First-principles data

near-interface O interstitial in Si2N2O/Si(001), 8.2 Å into the Si from interface 1, bonded to 2 Si at charge 0
functional: HISS
remark: one site in one model; shallow levels aren't counted
charge state of lowest formation energy over the whole Si band gap: 0.00 e

interfacial O vacancy in the SiO2/Si(001) model 3, 0.4 Å into the amorphous SiO2 from interface 1, at a site bonded to 2 Si
functional: DFT-r2SCAN
remark: one site in one model; shallow levels aren't counted
charge state of lowest formation energy over the whole Si band gap: 0.00 e

a Si dangling bond (backed by two Si and one O) with B in place of the Si near the interface of HfSiO4 on Si(001), 0.6 Å into the Si from interface 2, the lower (001) face of Si against HfSiO4
functional: DFT-r2SCAN
remark: one site in one model; shallow levels aren't counted
charge state of lowest formation energy over the whole Si band gap: 0.00 e

interstitial H near the interface of HfO2 on Si(001), 0.7 Å into the amorphous HfO2 from interface 1, the upper (001) face of Si against HfO2, bonded to 1 O at charge +1, bonded to 1 Hf + 1 Si at charge -1
functional: DFT-r2SCAN
remark: one site in one model; shallow levels aren't counted; its depth differs with its charge
charge state of lowest formation energy over the whole Si band gap: 1 e